DFT results

Crystal, Space group, Method, Result
Tl2SrV2O7, No. 155, r2SCAN, hole mass (in the ab plane) 0.77 m_e; hole mass (along c) 21 m_e
Cs4NpPu3Se8, No. 166, r²SCAN+rVV10, hole mass (in the ab plane) 4.6 m_e
Li3Y2NpS6, No. 12, r2SCAN, hole mass (along b) 2.8 m_e; hole mass (along a) 8.0 m_e
BaSr2Sn3O9, C2, r2SCAN, hole mass (at 2° from [10−1]) 1.6 m_e; hole mass (along b) 1.9 m_e; hole mass (at 17° from [101]) 2.6 m_e
Tl2Ba3PuO9, P-3m1, r2SCAN, hole mass (in the ab plane) 3.7 m_e
Sr2BrClF2, No. 99, r2SCAN, hole mass (in the ab plane) 4.3 m_e; hole mass (along c) 16 m_e
Rb2Li2ZrS4, No. 12, r2SCAN, hole mass (along b) 0.45 m_e; hole mass (along a) 1.4 m_e
Tl2PaPu2S6, No. 12, r²SCAN+rVV10, hole mass (along b) 36 m_e
C30H26CuN4O4, No. 2, r²SCAN+rVV10, hole mass (at 7° from b) 17 m_e
CaCrSiO5, No. 15, r²SCAN+U, hole mass (at 4° from c) 0.16 m_e; hole mass (at 4° from the normal to the bc plane) 5.0 m_e; hole mass (along b) 7.3 m_e
KCeAuSe3, No. 63, r²SCAN+rVV10, hole mass (along a) 0.54 m_e; hole mass (along c) 2.2 m_e
Gd3AgO6, No. 2, r2SCAN, hole mass (at 2° from the normal to the ac plane) 0.99 m_e; hole mass (at 10° from the normal to the bc plane) 6.1 m_e; hole mass (at 10° from c) 22 m_e